DFT results

wurtzite GaN alloyed with Y at 16.7% of the cation sites, (0001) film, 0% epitaxial strain, one Ga₄₀Y₈N₄₈ SQS supercell, single-domain state; r²SCAN+rVV10 (remark: this method missed its lab check); piezoelectric constant d33,f of a clamped film (along its normal) 4.80 pm/V